Computed values

## Sr6Te4SSe [C2/m]
HSE06 results
mean distance from S to its 6 nearest neighbours: 3.142 Å
mean distance from Te to its 6 nearest neighbours: 3.309 Å

## Hf2ZrZnP [Cmc21, orthorhombic]
PBEsol results
density: 9.654 g/cm³
mean distance to the nearest neighbour: 2.552 Å
lattice constant a: 3.900 Å
lattice constant b: 10.19 Å
lattice constant c: 9.426 Å
mean distance from Zr to its 4 nearest neighbours: 2.664 Å

## Rb2SnSb2 [C2/c, monoclinic], Te_Sb defect, 1 in every 12 substituted
HSE06 results
calculated widest gap near the Fermi level: 0.632 eV
calculated gap between filled and empty levels: 0.338 eV
net spin moment of the cell: 1 μB
largest spin moment on one atom: 0.095 μB

## WCo3(1 0 0) surface [I4/mmm, tetragonal], slab thickness = 8.9 Å
r²SCAN results
remark: doubtful
work function: 4.5 eV